* subsurface interstitial Si under the Al/Sc-terminated Al3Sc(111) surface, 1.1 Si atoms/nm², most stable site up to 2.15 Å deep: r2SCAN+rVV10 on rescaled rev-vdW-DF2 geometries (remark: the same calculation in rev-vdW-DF2 missed its lab check on pure metals; metastable, as a structure with a displaced host atom lies lower) absorption energy (Si taken from solid Si, negative if exothermic) 0.57 eV, energy with respect to surface-adsorbed Si 0.98 eV
* interstitial H in the Rh(111) subsurface, 1.8 H atoms/nm², lowest-energy site within 2.15 Å below the surface: RPBE on rescaled rev-vdW-DF2 geometries (remark: the same calculation in rev-vdW-DF2 missed its lab check on pure metals) E_abs(H) vs. ½ H₂(g) (exothermic if < 0) 0.30 eV, energy with respect to surface-adsorbed H 0.68 eV
* interstitial B in the subsurface of Co/Si-terminated CoSi(100), 1.3 boron atoms per nm², in the most stable of the sites lying 2.15 to 4.3 Å under the surface: r2SCAN+rVV10 on rescaled rev-vdW-DF2 geometries (remark: the same calculation in rev-vdW-DF2 missed its lab check on pure metals; the slab may have a lower magnetic state; the clean slab may be magnetic; metastable, as a structure with a displaced host atom lies lower) B absorption energy E_abs referenced to gas-phase BH₃ − 3/2 H₂ (negative values are exothermic) 1.41 eV
* interstitial C in the subsurface of Ni/Si-terminated NiSi(111), axes b < a < c, 1.3 C atoms/nm², most stable site 2.15 to 4.3 Å deep: BEEF-vdW on rescaled rev-vdW-DF2 geometries (remark: the same calculation in rev-vdW-DF2 missed its lab check on pure metals) C absorption energy relative to CH₄(g) − 2 H₂(g) (negative if exothermic) 3.45 eV, energy with respect to surface-adsorbed C 1.51 eV
* interstitial P in the W(110) subsurface, 1.8 phosphorus atoms per nm², in the most stable of the sites lying 2.15 to 4.3 Å under the surface: rev-vdW-DF2 (remark: this method missed its lab check on pure metals) P absorption energy E_abs referenced to gas-phase PH₃ − 3/2 H₂ (negative values are exothermic) 5.76 eV, energy with respect to surface-adsorbed P 8.40 eV
* subsurface interstitial B under the Al(111) surface, 2.0 B atoms/nm², most stable site 2.15 to 4.3 Å deep: rev-vdW-DF2 (remark: this method missed its lab check on pure metals) B absorption energy E_abs referenced to gas-phase BH₃ − 3/2 H₂ (negative values are exothermic) 0.01 eV
* subsurface interstitial H under the Ni-terminated δ-Ni2Si(100) surface, axes b < a < c, 1.9 H atoms/nm², most stable site up to 2.15 Å deep: RPBE on rescaled rev-vdW-DF2 geometries (remark: the same calculation in rev-vdW-DF2 missed its lab check on pure metals; the clean slab may be magnetic) E_abs(H) vs. ½ H₂(g) (exothermic if < 0) 0.71 eV
* subsurface interstitial H under the stepped Ir(211) surface, 1.4 H atoms/nm², most stable site 2.15 to 4.3 Å deep: r2SCAN+rVV10 on rescaled rev-vdW-DF2 geometries (remark: the same calculation in rev-vdW-DF2 missed its lab check on pure metals) E_abs(H) vs. ½ H₂(g) (exothermic if < 0) 1.02 eV, energy with respect to surface-adsorbed H 1.91 eV
* C absorbed interstitially just under the Si-terminated Mo₃Si(110) surface, 1.5 carbon atoms per nm², in the most stable of the sites lying 2.15 to 4.3 Å under the surface: BEEF-vdW on rescaled rev-vdW-DF2 geometries (remark: the same calculation in rev-vdW-DF2 missed its lab check on pure metals) C absorption energy relative to CH₄(g) − 2 H₂(g) (negative if exothermic) 3.94 eV, energy with respect to surface-adsorbed C 1.45 eV
* interstitial O in the Ru(10-10) subsurface, 1.4 oxygen atoms per nm², in the most stable of the sites lying 2.15 to 4.3 Å under the surface: BEEF-vdW on rescaled rev-vdW-DF2 geometries (remark: the same calculation in rev-vdW-DF2 missed its lab check on pure metals) E_abs(O) relative to gas-phase H₂O minus H₂ (negative = energetically favorable) 3.72 eV, energy with respect to surface-adsorbed O 3.99 eV
* interstitial H in the Pd(100) subsurface, 1.6 H atoms/nm², lowest-energy site within 2.15 Å below the surface: r2SCAN+rVV10 on rescaled rev-vdW-DF2 geometries (remark: the same calculation in rev-vdW-DF2 missed its lab check on pure metals) E_abs(H) vs. ½ H₂(g) (exothermic if < 0) -0.21 eV, energy with respect to surface-adsorbed H 0.37 eV
* O absorbed interstitially just under the Al-terminated RuAl(100) surface, 1.4 O atoms/nm², lowest-energy site within 2.15 Å below the surface: BEEF-vdW on rescaled rev-vdW-DF2 geometries (remark: the same calculation in rev-vdW-DF2 missed its lab check on pure metals) E_abs(O) relative to gas-phase H₂O minus H₂ (negative = energetically favorable) 2.69 eV, energy with respect to surface-adsorbed O 3.92 eV
* interstitial N in the subsurface of Si-terminated tetragonal WSi₂(112), 1.2 nitrogen atoms per nm², in the most stable of the sites lying 2.15 to 4.3 Å under the surface: BEEF-vdW on rescaled rev-vdW-DF2 geometries (remark: the same calculation in rev-vdW-DF2 missed its lab check on pure metals) N absorption energy E_abs referenced to gas-phase NH₃ − 3/2 H₂ (negative values are exothermic) 2.94 eV, energy with respect to surface-adsorbed N 2.98 eV
* subsurface interstitial Cl under the Si-terminated NiSi2(111) surface, 2.0 Cl atoms/nm², most stable site 2.58 to 5.16 Å deep: RPBE on rescaled rev-vdW-DF2 geometries (remark: the same calculation in rev-vdW-DF2 missed its lab check on pure metals; a whole plane shifted sideways, so it may depend on the slab's size) energy of absorption per Cl atom from HCl gas, releasing ½ H₂ gas (negative for exothermic uptake) 5.67 eV, energy with respect to surface-adsorbed Cl 6.65 eV
* H absorbed interstitially just under the Sc-terminated ScSi(010) surface, axes c < a < b, 1.7 H atoms/nm², most stable site up to 2.15 Å deep: BEEF-vdW on rescaled rev-vdW-DF2 geometries (remark: the same calculation in rev-vdW-DF2 missed its lab check on pure metals) E_abs(H) vs. ½ H₂(g) (exothermic if < 0) 0.61 eV, energy with respect to surface-adsorbed H 0.86 eV
* O absorbed interstitially just under the Si-terminated CoSi₂(111) surface, 2.0 oxygen atoms per nm², in the most stable of the sites lying 2.58 to 5.16 Å under the surface: rev-vdW-DF2 (remark: this method missed its lab check on pure metals; the thin clean slab is slightly more stable with its upper planes slid) E_abs(O) relative to gas-phase H₂O minus H₂ (negative = energetically favorable) 1.06 eV, energy with respect to surface-adsorbed O 1.20 eV
* interstitial O in the Cu(110) subsurface, 1.8 O atoms/nm², lowest-energy site within 2.15 Å below the surface: r2SCAN+rVV10 on rescaled rev-vdW-DF2 geometries (remark: the same calculation in rev-vdW-DF2 missed its lab check on pure metals) E_abs(O) relative to gas-phase H₂O minus H₂ (negative = energetically favorable) 2.18 eV, energy with respect to surface-adsorbed O 1.60 eV
* interstitial O in the subsurface of Si-terminated tetragonal MoSi₂(112), 1.2 O atoms/nm², lowest-energy site within 2.15 Å below the surface: r2SCAN+rVV10 on rescaled rev-vdW-DF2 geometries (remark: the same calculation in rev-vdW-DF2 missed its lab check on pure metals) E_abs(O) relative to gas-phase H₂O minus H₂ (negative = energetically favorable) 1.90 eV, energy with respect to surface-adsorbed O 2.90 eV
* interstitial F in the subsurface of Al/Ir-terminated IrAl(110), 2.0 F atoms/nm², lowest-energy site within 2.15 Å below the surface: r2SCAN+rVV10 on rescaled rev-vdW-DF2 geometries (remark: the same calculation in rev-vdW-DF2 missed its lab check on pure metals; a whole plane shifted sideways, so it may depend on the slab's size) energy of absorption per F atom from HF gas, releasing ½ H₂ gas (negative for exothermic uptake) 4.09 eV
* H absorbed interstitially just under the Si-terminated PtSi(011) surface, axes b < a < c, 1.3 H atoms/nm², most stable site 2.37 to 4.73 Å deep: BEEF-vdW on rescaled rev-vdW-DF2 geometries (remark: the same calculation in rev-vdW-DF2 missed its lab check on pure metals) E_abs(H) vs. ½ H₂(g) (exothermic if < 0) 1.57 eV
* interstitial carbon in the subsurface region of stepped Mo(321), 1.8 C atoms/nm², lowest-energy site within 2.15 Å below the surface: BEEF-vdW on rescaled rev-vdW-DF2 geometries (remark: the same calculation in rev-vdW-DF2 missed its lab check on pure metals) C absorption energy relative to CH₄(g) − 2 H₂(g) (negative if exothermic) 1.89 eV, energy with respect to surface-adsorbed C 0.80 eV
* interstitial N in the Ta(110) subsurface, 1.6 N atoms/nm², lowest-energy site within 2.15 Å below the surface: RPBE on rescaled rev-vdW-DF2 geometries (remark: the same calculation in rev-vdW-DF2 missed its lab check on pure metals) N absorption energy E_abs referenced to gas-phase NH₃ − 3/2 H₂ (negative values are exothermic) -0.97 eV, energy with respect to surface-adsorbed N 0.75 eV
* O at a subsurface interstitial site of Al-terminated θ-CuAl₂(001), 1.4 oxygen atoms per nm², in the most stable of the sites lying 2.15 to 5 Å under the surface: RPBE on rescaled rev-vdW-DF2 geometries (remark: the same calculation in rev-vdW-DF2 missed its lab check on pure metals) E_abs(O) relative to gas-phase H₂O minus H₂ (negative = energetically favorable) -0.78 eV, energy with respect to surface-adsorbed O 0.90 eV
* N absorbed interstitially just under the Si-terminated TaSi₂(10-12) surface, 1.0 N atoms/nm², lowest-energy site within 2.15 Å below the surface: r2SCAN+rVV10 on rescaled rev-vdW-DF2 geometries (remark: the same calculation in rev-vdW-DF2 missed its lab check on pure metals) N absorption energy E_abs referenced to gas-phase NH₃ − 3/2 H₂ (negative values are exothermic) 1.35 eV, energy with respect to surface-adsorbed N 1.79 eV